First-principles data

ordered FrCs1.5Rb0.5H3 [Cm] by DFT (PBEsol) → lowest optical phonon at the zone centre (negative if imaginary) 28.20 cm⁻¹, mean electronic relative permittivity 3.418, long-wavelength refractive index (mean over directions) 1.849
Rb2PbCd2Se4 [C2/m], +1% uniaxial strain along [010] by r2SCAN meta-GGA → volume 31.8 Å³/atom
MgHg2Zn3Se6 [P3m1] by DFT (PBEsol) → lowest optical phonon at the zone centre (negative if imaginary) 17.94 cm⁻¹, mean lattice thermal conductivity at 300 K 1.811 W/(m K), lattice thermal conductivity across the c axis at 300 K 2.281 W/(m K), mean lattice thermal conductivity at 300 K with a single isotope of each element 1.847 W/(m K)
Ti3SnO8 [P-43m], on the lattice of Zr3SnO8 by HSE06 hybrid DFT (remark: without LO-TO splitting) → highest zone-center phonon 690 cm-1
MgHfN2 [R-3m] by TASK → theoretical band gap 2.11 eV
Sr2Fe2OS2Br2 [I4/mmm] by r2SCAN meta-GGA → density 4.740 g/cm³, mean distance to the nearest neighbour 2.618 Å, lattice constant a 4.314 Å, lattice constant c 19.83 Å, mean distance from the Br site to its 4 nearest neighbours 3.049 Å
zinc-blende Sn0.5Ge0.5, +4.5% biaxial strain in the (001) plane, other dimensions held by DFT (PBEsol) → mean distance to the nearest neighbour 2.728 Å, shortest distance from Ge to its first shell of neighbours 2.728 Å, longest distance from Ge to its first shell of neighbours 2.728 Å
SrGeNb2O8 [C2/m], -3% biaxial strain in the (001) plane, other dimensions held by HSE06 hybrid DFT (remark: without LO-TO splitting) → highest zone-center phonon 947 cm-1
CsK2InCl6 [R3], -2% biaxial strain in the (0001) plane by DFT-LDA → energy relative to the unstrained cell 2.223 meV/atom, mean in-plane stress, positive in tension -0.564 GPa
Ti6PtAs2 [P-62m] by DFT-LDA → volume 15.5 Å³/atom
rubidium hexabromotellurate(IV) (Rb2TeBr6) [I4/m] by r2SCAN meta-GGA → formation energy -1.31 eV/atom
AcAg2BS4 [I222], -3.6% uniaxial strain along [100] by HSE06 hybrid DFT → theoretical band gap 1.57 eV